Calculated properties

Calculations on the Ba–S complex ($\mathrm{Ba_{Hf}}$–$\mathrm{S_{O}}$) in monoclinic hafnia (charge +2, on the O site with 3 Hf at 2.04 to 2.14 Å, atom: S with 2 O at 1.65 to 1.66 Å, 4 Hf at 2.47 to 3.31 Å and 1 Ba at 3.14 Å, part of the defect) with HSE06 ΔSCF on r²SCAN geometries (remark: such values missed their lab check, which had only other elements) yield a S 2p core-level shift with respect to S_O in the 0 charge state of 5.17 eV. With r²SCAN ΔSCF, we obtain for the Cl–Ta complex ($\mathrm{Cl_{S}}$–$\mathrm{Ta_{W}}$) in 2H-tungsten disulphide (P6$_3$/mmc, no. 194) (2H polytype, at the measured lattice, charge 0, atom: S with 2 W at 2.41 Å and 1 Ta at 2.43 Å, 2.4 Å from the defect) (remark: such values missed their lab check, which had only other elements) a S 2p binding energy shift with respect to the pristine bulk of -0.25 eV, an initial-state term of ΔE$_B$(S 2p) (defective minus perfect crystal) of -0.29 eV and a final-state relaxation contribution to the S 2p BE shift from the perfect-lattice value of 0.04 eV. Calculations on the S–vacancy complex ($\mathrm{S_{O}}$–$\mathrm{Vac_{Ga}}$) in β-gallium(III) oxide (C2/m, no. 12) (charge -3, on the Ga site with 4 O at 1.84 to 1.87 Å, the Ga site with 4 O at 1.84 to 1.87 Å, the Ga site with 4 O at 1.84 to 1.87 Å and the O site with 3 Ga at 1.84 to 1.94 Å, atom: S with 2 Ga at 2.23 Å and 1 O at 2.88 Å, part of the defect) with PBEsol ΔSCF on r²SCAN geometries (remark: such values missed their lab check, which had only other elements) yield a S 2p core-level shift with respect to S_O in the 0 charge state of -1.90 eV.